| Formula | Space group | System | Functional | Remark | Result |
|---|---|---|---|---|---|
| Cu | Fm-3m, cubic | freestanding 0.83 nm (111) film, thickness of 4 atomic planes | RPBE on rescaled r2SCAN geometries | this method missed its lab check on elements' work functions | work function 4.55 eV |
| Ru(0001) slab with a NH adsorbate layer | - | A = 1.02 nm² | rev-vdW-DF2 | - | work function (13.8 per nm²) 1.98 eV; mean Bader charge per adsorbate (13.8 per nm²) -0.63 e; work function (15.7 per nm²) 1.84 eV; mean Bader charge per adsorbate (15.7 per nm²) -0.62 e |
| initially bare Mo(110), after adsorbing 14.3 Br per nm² | - | 0.84 nm² cell | r2SCAN+rVV10 | a rebuilt layer, which a real surface needn't reach; this method missed its lab check on level shifts | work function 5.97 eV; change in work function from the unmodified surface 1.31 eV |
| initially bare NiAl(110), after adsorbing 4.3 F per nm² | - | 0.92 nm² cell | RPBE//r2SCAN+rVV10 | a rebuilt layer, which a real surface needn't reach; r2SCAN+rVV10 missed its lab check on level shifts | work function 5.37 eV; change in work function from the unmodified surface 0.75 eV |
| TiSi2 | Fddd, orthorhombic | freestanding 1.07 nm (001) film, a < b < c, 5 atomic layers thick, ordered F adlayer on the top surface at 5.1 atoms/nm² | r²SCAN | this method missed its lab check on elements' work functions | work function (mean of the top and bottom faces) 4.73 eV |
| adlayer of N(CH3)2 on the Al-terminated (100) surface of RuAl | - | A = 1.07 nm² | rev-vdW-DF2 | - | work function (3.7 per nm²) 3.11 eV; mean Bader charge per adsorbate (3.7 per nm²) -0.89 e; work function (4.7 per nm²) 3.29 eV; mean Bader charge per adsorbate (4.7 per nm²) -0.87 e; work function (5.6 per nm²) 3.71 eV; mean Bader charge per adsorbate (5.6 per nm²) -0.80 e |
| Rh | Fm-3m, cubic | freestanding 0.76 nm (100) film, thickness of 4 atomic planes | RPBE on rescaled r2SCAN geometries | this method missed its lab check on elements' work functions | work function 4.90 eV |
| W | Im-3m, cubic | freestanding 0.67 nm (110) film, 3 atomic layers thick, top surface covered by an ordered oxygen overlayer at 7 atoms nm⁻² | RPBE on rescaled r2SCAN geometries | this method missed its lab check on elements' work functions | work function (mean of the top and bottom faces) 4.89 eV |